{"compound": "FeMoSi2 (001)", "space_group": "P21, #4", "system": "14.0-Å-thick slab", "method": "DFT (PBE)", "mean density of states in a window of roughly ±0.2 eV centred on E_F [states/eV per atom]": 0.841, "spin polarisation in the vicinity of the Fermi level [%]": -12.86, "maximum local spin moment [μ_B]": 1.531}
{"compound": "Zr2CO (110)", "space_group": "P4/mmm, #123", "system": "4.6-Å-thick slab", "method": "DFT (PBE)", "mean density of states in a window of roughly ±0.2 eV centred on E_F [states/eV per atom]": 0.486}
{"compound": "Sr2CoH6 (111)", "space_group": "Fm-3m, #225", "system": "8.6-Å-thick slab", "method": "DFT (PBEsol)", "mean density of states in a window of roughly ±0.2 eV centred on E_F [states/eV per atom]": 0.259}
{"compound": "HgAg3 (111)", "space_group": "Pm-3m, #221", "system": "7.1-Å-thick slab", "method": "DFT (PBE)", "mean density of states in a window of roughly ±0.2 eV centred on E_F [states/eV per atom]": 0.274}